| Compound | Symmetry | Theory | Formation energy [eV per atom] |
|---|---|---|---|
| Hg3Cd2Te5 | P3m1 | r2SCAN+rVV10 | -0.3 |
| Ag1 Cu1 Se3 | C2/c | r2SCAN | 0.0 |
| olivine magnesium manganese silicate | - | r2SCAN+U+rVV10 | -2.8 |
| Ba1 Sb2 V2 | C2/m | r2SCAN | -0.5 |
| B6 Cd3 Ti4 | P$\bar{6}$m2 | r2SCAN | -0.8 |
| Co3 Si1 Ti2 | P6$_3$/mmc | r2SCAN | -0.5 |
| Cu2GaGe | P21 | r2SCAN | 0.1 |
| Mo1 Nb1 O6 Sr2 | I4/m | r2SCAN | -2.9 |
| Co4 Zn5 | I4/mmm | r2SCAN | 0.0 |
| CoNi3Al4 | Im-3m | r2SCAN | -0.6 |
| Mg3 N3 Y1 | Pnma | r2SCAN | -1.0 |
| MnZrGeN3 | P-1 | r2SCAN | -0.9 |